{"compound": "Sc4MgB4ON2", "space_group": "P-3m1", "method": "DFT-r2SCAN", "ρ_calc [g cm⁻³]": 3.82, "E_hull (compound itself excluded from the hull) [meV atom⁻¹]": 120, "atomisation energy per atom [eV/atom]": 6.14, "total density of states (TDOS) at EF [per eV per atom]": 0.18}
{"compound": "K2PbTeCl2", "space_group": "I4/mmm, No. 139", "method": "r2SCAN+rVV10", "ρ_calc [g cm⁻³]": 4.12, "atomisation energy per atom [eV/atom]": 3.27}
{"compound": "NiMn2GeO6", "space_group": "R3, No. 146", "method": "r2SCAN+U", "ρ_calc [g cm⁻³]": 5.60, "E_hull (compound itself excluded from the hull) [meV atom⁻¹]": 37}
{"compound": "ScBr2Cl", "space_group": "Immm", "method": "r2SCAN+rVV10", "ρ_calc [g cm⁻³]": 3.57, "E_hull (compound itself excluded from the hull) [meV atom⁻¹]": 43, "atomisation energy per atom [eV/atom]": 4.22}
{"compound": "Bi2MnTiO6", "space_group": "R3", "method": "DFT-r2SCAN", "ρ_calc [g cm⁻³]": 7.83, "E_hull (compound itself excluded from the hull) [meV atom⁻¹]": 52, "atomisation energy per atom [eV/atom]": 4.99}
{"compound": "NiGe", "space_group": "Cmcm, No. 63", "method": "DFT-r2SCAN", "ρ_calc [g cm⁻³]": 8.39, "E_hull (compound itself excluded from the hull) [meV atom⁻¹]": 180, "atomisation energy per atom [eV/atom]": 4.35, "total density of states (TDOS) at EF [per eV per atom]": 0.43}
{"compound": "Ho13Cr5Sb6O42", "space_group": "P-1", "method": "r2SCAN+U", "ρ_calc [g cm⁻³]": 7.91, "E_hull (compound itself excluded from the hull) [meV atom⁻¹]": -3}
{"compound": "Os2GeSi2", "space_group": "Pbcn, No. 60", "method": "DFT-r2SCAN", "ρ_calc [g cm⁻³]": 11.69, "E_hull (compound itself excluded from the hull) [meV atom⁻¹]": -13, "atomisation energy per atom [eV/atom]": 6.22}